First-principles data

Crystal	Symmetry	Case	Functional	Remark	Result
Sc2SeSi	No. 141	-	r2SCAN+rVV10	-	volume 20.3 Å³ per atom
Al2Rh3Zn	No. 123	-	r²SCAN	-	ρ_calc 8.97 g/cm3; energy relative to competing phases -4 meV atom⁻¹; E_coh 5.15 eV/atom; Fermi-level density of states 0.21 per eV per atom
Gd2O15W4	No. 14	-	HSE	-	calculated minimum direct band gap 5.51 eV
CrHf7O32Zn16	No. 12	-	r2SCANh	-	ΔEf -2.43 eV/atom
Ba24GeMn7O40	No. 119	-	r2SCAN+U	-	volume 17.3 Å³ per atom
Mg5Sr	No. 191	-	RPBE	-	H adsorption energy (RPBE) -0.22 eV
CdO4Sr3	No. 221	-	HSE	-	calculated energy gap 1.89 eV
ClO8Pb2Se2V	No. 4	-	r²SCAN	-	net magnetization 0.00 μB/atom
Cu2GeS4Sr	No. 154	-	the study of doping limits (r2SCAN, against HSE06's band edges)	-	n-type dopability limit below the conduction-band minimum (CBM) 1.12 eV; Fermi-level limit for hole doping, measured upward from the top of the valence band -0.22 eV
CrSi2-type Ge2Ta	-	-	the RPA on formation and cohesion (on r2SCAN's orbitals)	-	random-phase-approximation (RPA) formation energy -0.24 eV/atom; RPA atomization energy per atom 5.51 eV/atom
AuBa8Sb5	No. 82	-	r2SCAN+rVV10	-	ρ_calc 5.62 g/cm3; energy relative to competing phases 0 meV atom⁻¹; E_coh 3.80 eV/atom
CuNaO	No. 139	-	HSE	-	calculated minimum direct band gap 2.81 eV
Co3Mo2Si Laves phase	-	-	GGA-PBEsol	-	B0 291 GPa
Ga2GeMgN4	No. 31	-	r²SCAN	-	weighted surface energy of the Wulff shape 1.995 J m⁻²; proportion of the equilibrium particle surface occupied by the dominant facet type 36 %; particle flatness (Wulff model) 1.06
Pt4Ta(1 1 0)	No. 87	-	r²SCAN	-	surface energy per unit area 2.16 J m⁻²
Gd2Ni2Zn(1 0 0)	No. 127	-	r²SCAN	perhaps lowered by a distortion	surface energy per unit area 1.26 J m⁻²
TmHI2	P63/mmc	-	HSE	4f levels left out	calculated minimum direct band gap 4.01 eV; calculated band gap including spin-orbit coupling 3.48 eV
Cu2C3S3	P-1	neutral Cu vacancy	r²SCAN	-	change in net spin moment caused by a single vacancy 0.00 Bohr magnetons
Nb3Bi	Pm-3n	(111) surface	r²SCAN	-	workfunction 3.78 eV
BaMgPb	No. 129	-	r2SCAN+rVV10	-	calculated energy gap 0.00 eV
Ga2MgN4Si	No. 121	-	derived from HSE06, and from the study of doping limits (r2SCAN, against HSE06's band edges)	-	energy span from the hole-doping limit to the electron-doping limit 2.09 eV
CuGa8Sc2	No. 123	-	r²SCAN	-	volume 16.7 Å³ per atom
BaCs4I6	No. 167	-	r2SCAN+rVV10	-	B0 11 GPa
NbBO4	I41/amd	-	r2SCAN+rVV10	-	ΔEf -2.86 eV/atom